Calculated properties

* CaAuCd3 (space group I4mm): DFT-LDA density of states within about 0.2 eV of the Fermi level 0.472 states/eV per atom
* Sr2Ni4Mg3Zn3 (space group Cmmm): OFR2 energy of formation -0.1 eV/atom